| compound | system | theory | remark | log₁₀(k_TST/s⁻¹) per bond (80 °C, [preassociated etchant] = 1 M) |
|---|---|---|---|---|
| wet-etch scission of the Si-O bond in the silicon oxynitride cluster Si(NH2)2(OH)-OSiH3 by 2 × HF | 3 extra explicit H2O, [preassociated etchant] = 1 M, associative mechanism | r2SCAN-D4/SMD//B3LYP-D4 | this method missed its lab check; the change with temperature is unreliable; probably overstates the barrier, as another protonated group would leave first | 0.5 |